DFT results

| Compound | Case | Method | Remark | Result |
|---|---|---|---|---|
| transition state of the gas-phase reaction MoO2(acac)2 + cyclo[NHSiH2NHSiH2] → MoO2(NHSiH2NHSiH2OC(CH3)(CHC(O)(CH3)))(acac) | singlet path; second reactant: a molecular model of a silazane ring of two Si; surface modeled: silicon nitride; acac: acetylacetonate | ωB97X-V | another of the model's groups binds in the highest saddle, which may lie too low | Mo-O distance (breaking bond) 2.06 angstrom; Mo–O Mayer BO (bond being broken) 0.69; Si-N distance (breaking bond) 1.97 angstrom; Si–N Mayer BO (bond being broken) 0.69; Mo···N separation in the nascent bond 2.07 angstrom; Mayer's bond order for the nascent molybdenum-nitrogen bond 0.76 |
| gas-phase reaction MoF₅ + H₂O₂ → Mo(OOH)F₄ + HF | - | ωB97X-D3(BJ) | - | new Mo–O bond length in the first product 1.92 angstrom; first-product Mayer bond order for the newly created Mo–O bond 1.29; net atomic charge of Mo in the first product by Hirshfeld partitioning 0.98 e; interatomic distance R(H-F) of the newly created bond in the second product 0.93 angstrom; Mayer bond order between the newly bonded H and F atoms in the second product 0.97 |